Simulation summary

- sapphire (Al₂O₃), hafnium–zinc defect pair (Hf_Al–Zn_Al), charge -1, spin 1/2, about C1 symmetry, nucleus: O with 2 Al at 1.78 to 1.88 Å, 1 Zn at 1.96 Å and 1 Hf at 2.13 Å, 2.13 Å from the atom with the most spin: r2SCAN on HSE06 geometries (remark: in a test radical the isotropic part was over 25% off the all-electron value) isotropic ¹⁷O hyperfine coupling a -19.3 MHz, axial ¹⁷O hyperfine coupling b (A∥ = a + 2b) -3.81 MHz
- amorphous Si₄₀C₄₄H₆₀ (SiC:H, [H] = 42 at.%), reaction Si-Si + H2S → Si-SH + H-Si of one molecule with one Si-Si bond, at one 2.21 Å bond picked for a low transition state, with the attacked Si bonded to 1 H, 2 C and 1 Si, and the leaving Si to 3 C and 1 Si at angles of 88°, 100° and 115° to the bond: r2SCAN+rVV10 (remark: the glass is a bond-switching model) zero-point correction to the energy of the molecule beside the bond before it reacts (relative to the free gas and the empty glass) 0.09 eV
- amorphous In-Ga-Zn oxide (In:Ga:Zn = 2:3:1), Ga atom (bonded to 5 O; 3.65 Å from the defect) at an O vacancy holding two H (charge 0; as two H on metals; the missing O was bonded to 1 In, 2 Ga and 1 Zn; nearest metals Ga at 2.0 Å, Ga at 2.2 Å, In at 2.3 Å, Zn at 2.8 Å and Ga at 3.4 Å): HSE06 on r2SCAN geometries (remark: such values missed their lab check; a learned potential made the glass) quadrupole coupling C_Q of ⁷¹Ga 10.3 MHz
- SF6 adsorbed on fluorinated anatase TiO2(101), with 5.2 terminal F and 5.2 bridging F per nm², coverage 0.86 per nm², intact: rev-vdW-DF2//r2SCAN+rVV10 (remark: not checked against measurements) adsorption energy (negative if bound) -0.16 eV
- gaseous Cr(CO)5(N2), name: pentacarbonyl(dinitrogen)chromium: G0W0@ωB97X-D3(BJ)//ωB97X-D3(BJ) (remark: not checked against measurements) binding energy of occupied level 1 (counted from the highest, with levels of like energy grouped) 7.9 eV, binding energy of occupied level 2 (counted from the highest, with levels of like energy grouped) 8.1 eV, binding energy of occupied level 3 (counted from the highest, with levels of like energy grouped) 14.0 eV, binding energy of occupied level 4 (counted from the highest, with levels of like energy grouped) 14.2 eV, binding energy of occupied level 5 (counted from the highest, with levels of like energy grouped) 14.6 eV, binding energy of occupied level 6 (counted from the highest, with levels of like energy grouped) 15.5 eV
- initially bare Pt(111), then modified (added Cl: 1.2 per nm²), recoil ejection of Cl from the surface, kick along the outward normal to the Cl atom, which has 3 Cl-Pt bonds to the surface and is outermost, 0.80 nm² cell at 0 K: r2SCAN molecular dynamics (remark: this method missed its lab check on differences between elements' cohesive energies; r2SCAN probably overstates the slab's magnetism) threshold recoil energy 2.95 eV, ratio of the threshold recoil energy to the frozen-atom removal energy 1.01
- amorphous 1:4:1 indium-gallium-zinc oxide, Ga atom (bonded to 5 O; to 4 O without the defect; 2.48 Å from the defect) at an O vacancy holding two H (charge +2; as one H on metal and a hydroxyl; the missing O was bonded to 2 Ga and 1 Zn; nearest metals Ga at 1.8 Å, Ga at 1.9 Å, Zn at 2.6 Å, Ga at 2.9 Å and Ga at 3.7 Å): DFT (r2SCAN) (remark: not checked against measurements; a learned potential made the glass; without the cell's charged background, about 0.2 eV higher per unit of positive charge; with the core hole its sign may differ) initial-state Ga 1s binding-energy shift (relative to its element's mean in the defect-free film) 0.44 eV, initial-state Ga 1s binding-energy shift (relative to the same atom without the defect) 0.57 eV
- w-AlN, beryllium–titanium defect pair (Be_Al–Ti_Al), charge +1, spin 1/2, about Cs symmetry, nucleus: Al with 4 N at 1.87 to 1.90 Å, 1.89 Å from the atom with the most spin, mean of 2 alike: hybrid DFT (HSE06) (remark: the isotropic part lacks core polarization) isotropic ²⁷Al hyperfine coupling a -27.3 MHz, axial ²⁷Al hyperfine coupling b (A∥ = a + 2b) 1.06 MHz